F-terminated amorphous HfO2 (6.7 F nm⁻²), Si atom (in Cl5Si2; bonded to 2 Cl and Si, and to F of the surface) of reacted Si2Cl6 (split into Cl5FSi2 (with F from the slab, on Hf) and Cl (on Hf)), adsorbed at a surface density of 0.84 × 10¹⁴ per cm² by HSE06 ΔSCF on r2SCAN+rVV10 geometries (remark: not checked against measurements; one small patch, and a learned potential made the glass; the surface is metastable, as it has a lower form; other products may be lower) → Si 2p3/2 CLS vs. the Si site with 3 Cl and one Si as bonded neighbors in gas-phase Si2Cl6 0.22 eV